{"formula": "*HCHO → *HCO + *H on RuAl(100) (Al-terminated)", "xc": "harmonic transition-state theory on RPBE//rev-vdW-DF2", "log10 of the forward rate coefficient in s⁻¹ at 200 °C": 4.9, "log10 of the forward rate coefficient in s⁻¹ at 300 °C": 6.2, "log10 of the forward rate coefficient in s⁻¹ at 400 °C": 7.2, "log10 of the reverse reaction rate per site in s⁻¹ at unit coverages and 300 °C": 11.9, "log₁₀ of the surface reaction probability per collision from the gas phase at 300 °C": 0.0}
{"formula": "V_Mo on the bcc Mo(211) surface", "case": "unreconstructed surface", "xc": "RPBE", "remark": "not checked against measurements", "bulk-referenced formation energy [eV]": 0.79}